First-principles data

Q: What does HSE06 on r2SCAN geometries give for an In atom (bonded to 6 O; 3.30 Å from the defect) at an O vacancy holding two H (charge +2; as one H on metal and a hydroxyl; the missing O was bonded to 2 In and 2 Zn; nearest metals Zn at 1.9 Å, In at 2.4 Å, Zn at 2.7 Å, In at 2.7 Å and Zn at 3.1 Å) in amorphous In-Zn-O with In:Zn = 1:2 (remark: such values missed their lab check, which had only other elements; a learned potential made the glass)?
A: The quadrupole coupling C_Q of ¹¹⁵In is 183 MHz.

Task: estimate the HSE06 on r2SCAN geometries result for an In atom (bonded to 6 O; 3.11 Å from the defect) at interstitial H (charge -1; as a hydroxyl; nearest metals Ga at 2.5 Å, In at 2.6 Å, In at 2.6 Å, Ga at 2.6 Å and In at 3.1 Å) in amorphous In-Ga-Zn oxide (In:Ga:Zn = 3:1:1) (remark: such values missed their lab check, which had only other elements; a learned potential made the glass; metals trap two of the electrons, and in HSE06 such forms are almost never as stable as charge +1).
Answer: quadrupole coupling C_Q of ¹¹⁵In 181 MHz

Task: estimate the LAK on r2SCAN geometries result for an In atom (neighbours O at 2.08, 2.14, 2.17, 2.17, 2.24 and 2.29 Å; nearest metal Ga at 3.23 Å; 2.13 Å from the defect) at an O vacancy (charge +2; the missing O was bonded to 3 In; nearest metals In at 1.8 Å, In at 2.1 Å, In at 2.5 Å, In at 3.3 Å and Ga at 3.3 Å) in amorphous In-Ga oxide (In:Ga = 2:1) (remark: such values missed their lab check, which had only other elements; a learned potential made the glass; includes a lasting rearrangement of the glass).
Answer: quadrupole coupling C_Q of ¹¹⁵In -175 MHz and field-gradient asymmetry η 0.27

Task: estimate the r2SCAN with semicore states result for an In atom (bonded to 6 O at 2.03 to 2.23 Å) in amorphous In-Ga oxide (In:Ga = 1:1) (defect-free, quenched sample 7) (remark: such values missed their lab check, which had only other elements; a learned potential made the glass; the sign means little, as η is near 1).
Answer: quadrupole coupling C_Q of ¹¹⁵In 117 MHz

Q: What does HSE06 on r2SCAN geometries give for an In atom (neighbours O at 2.18, 2.20, 2.22, 2.26 and 2.32 Å; H at 1.78 Å; nearest metal In at 3.08 Å; 1.78 Å from the defect) at interstitial H (charge -1; as H on metal; nearest metals In at 1.8 Å, In at 2.3 Å, In at 2.5 Å, In at 3.1 Å and In at 3.1 Å) in amorphous In-Zn-O with In:Zn = 5:1 (remark: such values missed their lab check, which had only other elements; a learned potential made the glass; usually not the lowest form at this charge; includes a lasting rearrangement of the glass)?
A: The quadrupole coupling C_Q of ¹¹⁵In is -280 MHz and the field-gradient asymmetry η is 0.71.

Q: What does r2SCAN with semicore states give for an In atom (bonded to 6 O at 2.10 to 2.29 Å) (the higher in coupling of 2 such) in glassy In2O3 (defect-free quenched configuration #7) (remark: such values missed their lab check, which had only other elements; a learned potential made the glass)?
A: The quadrupole coupling C_Q of ¹¹⁵In is 285 MHz.

Q: What does r2SCAN meta-GGA give for an In atom (neighbours O at 2.00, 2.06, 2.07 and 2.14 Å; nearest metal Zn at 3.34 Å; 2.29 Å from the defect) at an O vacancy (charge +2; the missing O was bonded to 1 In, 1 Ga and 1 Zn; nearest metals Zn at 1.8 Å, In at 2.3 Å, Ga at 2.5 Å, Ga at 3.5 Å and In at 4.0 Å) in amorphous InGaZnO4 of low density (5.24 g/cm³) (remark: such values missed their lab check, which had only other elements; a learned potential made the glass; includes a lasting rearrangement of the glass; the sign means little, as η is near 1)?
A: The quadrupole coupling C_Q of ¹¹⁵In is -263 MHz and the field-gradient asymmetry η is 0.96.

Q: What does LAK on r2SCAN geometries give for an In atom (bonded to 6 O at 2.08 to 2.33 Å) in amorphous In-Ga-O with In:Ga = 1:2 (defect-free quenched configuration #3) (remark: such values missed their lab check, which had only other elements; a learned potential made the glass; the sign means little, as η is near 1)?
A: The quadrupole coupling C_Q of ¹¹⁵In is 245 MHz.

Task: estimate the HSE06 on r2SCAN geometries result for an In atom (bonded to 6 O; 3.94 Å from the defect) at an O vacancy with one H 4.2 Å away (charge -1; as H on metal; the missing O was bonded to 2 In and 2 Ga; the metals nearest to the vacant site are In at 1.6 Å, Zn at 1.8 Å, Ga at 1.9 Å, Ga at 3.1 Å and Ga at 3.6 Å) in amorphous indium gallium zinc oxide with an atomic ratio of In:Ga:Zn = 2:3:1 (remark: such values missed their lab check, which had only other elements; a learned potential made the glass; it may ionize in a larger cell; metals trap two of the electrons, and in HSE06 such forms are almost never as stable as charge +1).
Answer: quadrupole coupling C_Q of ¹¹⁵In 226 MHz

Task: estimate the HSE06 on r2SCAN geometries result for an In atom (with a share of the trapped electrons; neighbours O at 2.07, 2.17 and 2.18 Å; nearest metal In at 2.89 Å; 1.57 Å from the defect) at an O vacancy with one H 2.6 Å away (charge -1; as H on metal; the missing O was bonded to 2 In and 2 Zn; the metals nearest to the vacant site are In at 1.6 Å, In at 1.9 Å, Zn at 2.6 Å, Zn at 2.7 Å and Zn at 2.9 Å) in amorphous indium gallium zinc oxide with an atomic ratio of In:Ga:Zn = 5:1:6 (remark: such values missed their lab check, which had only other elements; a learned potential made the glass; it may ionize in a larger cell; metals trap two of the electrons, and in HSE06 such forms are almost never as stable as charge +1).
Answer: quadrupole coupling C_Q of ¹¹⁵In -398 MHz and field-gradient asymmetry η 0.72

Q: What does LAK on r2SCAN geometries give for an In atom (bonded to 5 O; to 6 O without the defect; 2.23 Å from the defect) at an O vacancy (charge +2; the missing O was bonded to 3 In and 1 Ga; nearest metals In at 2.2 Å, Ga at 2.2 Å, In at 2.3 Å, In at 2.5 Å and In at 3.3 Å) in amorphous In-Ga-O with In:Ga = 3:1 (remark: such values missed their lab check, which had only other elements; a learned potential made the glass; the structure isn't a minimum in HSE06)?
A: The quadrupole coupling C_Q of ¹¹⁵In is 320 MHz.

Q: What does LAK on r2SCAN geometries give for an In atom (bonded to 5 O at 2.07 to 2.56 Å) in amorphous In-Ga-Zn oxide (In:Ga:Zn = 10:1:1) (defect-free, quenched sample 5) (remark: such values missed their lab check, which had only other elements; a learned potential made the glass)?
A: The quadrupole coupling C_Q of ¹¹⁵In is 234 MHz.

Task: estimate the HSE06 on r2SCAN geometries result for an In atom (bonded to 4 O; 3.29 Å from the defect) at interstitial H (charge -1; as H on metal; nearest metals Zn at 1.9 Å, In at 1.9 Å, Zn at 2.2 Å, Zn at 2.5 Å and Zn at 3.2 Å) in amorphous indium gallium zinc oxide with an atomic ratio of In:Ga:Zn = 1:1:4 (remark: such values missed their lab check, which had only other elements; a learned potential made the glass; usually not the lowest form at this charge; includes a lasting rearrangement of the glass; the sign means little, as η is near 1).
Answer: quadrupole coupling C_Q of ¹¹⁵In 86 MHz

Q: What does r2SCAN meta-GGA give for an In atom (bonded to 6 O; 3.41 Å from the defect) at an O vacancy holding one H (charge +1; as H on metal; the missing O was bonded to 1 In and 2 Ga; nearest metals Ga at 2.0 Å, In at 2.1 Å, Ga at 2.2 Å, Ga at 3.1 Å and In at 3.6 Å) in amorphous indium gallium zinc oxide with an atomic ratio of In:Ga:Zn = 1:4:1 (remark: such values missed their lab check, which had only other elements; a learned potential made the glass)?
A: The quadrupole coupling C_Q of ¹¹⁵In is -113 MHz and the field-gradient asymmetry η is 0.83.

Task: estimate the r2SCAN meta-GGA result for an In atom (bonded to 6 O; 3.85 Å from the defect) at interstitial H (charge -1; as a hydroxyl; nearest metals Zn at 2.4 Å, Zn at 2.4 Å, Zn at 2.6 Å, Zn at 2.8 Å and In at 2.9 Å) in amorphous In-Zn-O with In:Zn = 1:5 (remark: such values missed their lab check, which had only other elements; a learned potential made the glass; it may ionize in a larger cell; metals trap two of the electrons, and in HSE06 such forms are almost never as stable as charge +1).
Answer: quadrupole coupling C_Q of ¹¹⁵In 135 MHz and field-gradient asymmetry η 0.51

Task: estimate the LAK on r2SCAN geometries result for an In atom (bonded to 6 O; 3.90 Å from the defect) at an O vacancy (charge +2; the missing O was bonded to 1 In and 4 Zn; nearest metals Zn at 2.0 Å, Zn at 2.1 Å, Zn at 2.3 Å, In at 2.4 Å and Zn at 3.0 Å) in amorphous In-Zn oxide (In:Zn = 1:3) (remark: such values missed their lab check, which had only other elements; a learned potential made the glass; includes a lasting rearrangement of the glass).
Answer: quadrupole coupling C_Q of ¹¹⁵In -135 MHz